Crystal  Space group  Method  Fraction of thallium s states at the valence band edge [%]
cubic TaTl₃Se₄  I4̄3m, cubic  r²SCAN+rVV10  16
Li4TlBr5  I4/m  r²SCAN+rVV10  38
trigonal PuTl₂Br₆  P3̄1m, trigonal  r²SCAN+rVV10  24
monoclinic TlCsCl₃  P2₁/c, monoclinic  r²SCAN+rVV10  35